Computed values

transition-state theory on rev-vdW-DF2//r²SCAN+rVV10 run on a-SiO2 (4.1 OH/nm²), bis(cyclopentadienyl)dihydridomolybdenum adsorbed on a full inhibitor layer of (dimethylamino)trimethylsilane (bound by SiMe3(NMe2) + H* → SiC3H9* + C2H7N; 2.8 per nm²), 1.45 nm² of surface per supercell (remark: not checked against measurements; one patch of a glass that a learned potential made; the slab has a lower form; with estimated vibrations) finished: log10 of the rate constant of molecular desorption in s⁻¹ (150 °C) = 12.2
transition-state theory on r²SCAN+rVV10 run on (0001) surface of β-Si3N4 with 6.0 OH and 6.0 NH groups per square nanometre, bis(ethylcyclopentadienyl)ruthenium adsorbed on a full inhibitor layer of (dimethylamino)trimethylsilane (bound by SiMe3(NMe2) + H* → SiC3H9* + C2H7N; 2.0 per nm²), 1.50 nm² of surface per supercell (remark: not checked against measurements; the slab has a lower form; with estimated vibrations) finished: log10 of the rate constant of molecular desorption in s⁻¹ (150 °C) = 12.0
transition-state theory on HSE06-D3(BJ)//r²SCAN+rVV10 run on silicon (100) surface, 2×1 dimer reconstruction, with one hydrogen atom on each dimer atom, dichlorobis(cyclopentadienyl)hafnium adsorbed, 1.18 nm² of surface per supercell (remark: not checked against measurements) finished: log10 of the rate constant of molecular desorption in s⁻¹ (150 °C) = 9.9, log10 of the rate constant of molecular desorption in s⁻¹ (250 °C) = 11.4, log10 of the rate constant of molecular desorption in s⁻¹ (350 °C) = 12.3, log10 of the rate constant of molecular desorption in s⁻¹ (450 °C) = 13.0
transition-state theory on ωB97M-V//r²SCAN+rVV10 run on a-HfO2 (6.7 OH/nm²), H2 adsorbed on a full inhibitor layer of butylphosphonic acid (bound by BuPO3H2 + OH* → PC4H10O3* + H2O; 3.3 per nm²), 1.19 nm² of surface per supercell (remark: r2SCAN+rVV10 missed its lab check on layers' densities and losses; one patch of a glass that a learned potential made) finished: log10 of the rate constant of molecular desorption in s⁻¹ (150 °C) = 11.9, log10 of the rate constant of molecular desorption in s⁻¹ (250 °C) = 11.7, log10 of the rate constant of molecular desorption in s⁻¹ (350 °C) = 11.6, log10 of the rate constant of molecular desorption in s⁻¹ (450 °C) = 11.5
transition-state theory on r²SCAN+rVV10 run on pristine Cu(111), (cyclopentadienyl)tris(dimethylamido)hafnium adsorbed on a full inhibitor layer of diethyl sulfide (bound by Et2S → C4H9S* + ½ H2; 2.7 per nm²), 1.48 nm² of surface per supercell (remark: not checked against measurements; with estimated vibrations) finished: log10 of the rate constant of molecular desorption in s⁻¹ (150 °C) = 11.6
transition-state theory on HSE06-D3(BJ)//r²SCAN+rVV10 run on germanium (100) surface, 2×1 dimer reconstruction, with one hydrogen atom on each dimer atom, SiH3Cl adsorbed, 1.28 nm² of surface per supercell (remark: not checked against measurements) finished: log10 of the rate constant of molecular desorption in s⁻¹ (150 °C) = 11.6, log10 of the rate constant of molecular desorption in s⁻¹ (250 °C) = 12.3, log10 of the rate constant of molecular desorption in s⁻¹ (350 °C) = 12.8, log10 of the rate constant of molecular desorption in s⁻¹ (450 °C) = 13.1
transition-state theory on r²SCAN+rVV10 run on pristine Ru(0001), methoxo(methyl)bis(methylcyclopentadienyl)hafnium adsorbed on a full inhibitor layer of ethanol (bound by EtOH → C2H5O* + ½ H2; 5.7 per nm²), less one molecule per cell,, 1.57 nm² of surface per supercell (remark: not checked against measurements; with estimated vibrations) finished: log10 of the rate constant of molecular desorption in s⁻¹ (150 °C) = 11.7
transition-state theory on ωB97M-V//r²SCAN+rVV10 run on amorphous Al2O3 with 7.2 OH per nm², full inhibitor layer of pyridine (bound by pyridine → pyridine*), 1.11 nm² cell, 0.9 molecules per nm² (remark: r2SCAN+rVV10 missed its lab check on layers' densities and losses; one more molecule would fit; one patch of a glass that a learned potential made; the slab has a lower form) finished: log10 of the rate constant of molecular desorption in s⁻¹ (150 °C) = 1.1, log10 of the rate constant of molecular desorption in s⁻¹ (250 °C) = 4.2, log10 of the rate constant of molecular desorption in s⁻¹ (350 °C) = 6.3, log10 of the rate constant of molecular desorption in s⁻¹ (450 °C) = 7.7
transition-state theory on optB88-vdW//r²SCAN+rVV10 run on pristine TiN(100), HfCl4 adsorbed on a full inhibitor layer of ethanol (bound by EtOH → C2H5O* + ½ H2; 6.7 per nm²), 1.78 nm² of surface per supercell (remark: not checked against measurements; with estimated vibrations) finished: log10 of the rate constant of molecular desorption in s⁻¹ (150 °C) = 12.1, log10 of the rate constant of molecular desorption in s⁻¹ (250 °C) = 13.0
transition-state theory on ωB97M-V//r²SCAN+rVV10 run on a-Ta2O5 (4.7 OH/nm²), tricarbonyl(trimethylenemethane)ruthenium adsorbed on a full inhibitor layer of ethanol (bound by EtOH + OH* → C2H5O* + H2O; 4.7 per nm²), 1.27 nm² of surface per supercell (remark: not checked against measurements; one patch of a glass that a learned potential made; the slab has a lower form; with estimated vibrations) finished: log10 of the rate constant of molecular desorption in s⁻¹ (150 °C) = 12.0
transition-state theory on r²SCAN+rVV10 run on pristine Mo(110), tetrakis(dimethylamido)hafnium adsorbed on a full inhibitor layer of pyridine (bound by pyridine → C5H4N* + ½ H2; 4.6 per nm²), less one molecule per cell,, 1.54 nm² of surface per supercell (remark: not checked against measurements; with estimated vibrations) finished: log10 of the rate constant of molecular desorption in s⁻¹ (150 °C) = 11.8
transition-state theory on rev-vdW-DF2//r²SCAN+rVV10 run on pristine W(110), SiH2I2 adsorbed on a full inhibitor layer of butanethiol (bound by BuSH → C4H9* + S* + ½ H2; 2.7 per nm²), 1.48 nm² of surface per supercell (remark: not checked against measurements; with estimated vibrations) finished: log10 of the rate constant of molecular desorption in s⁻¹ (250 °C) = 12.9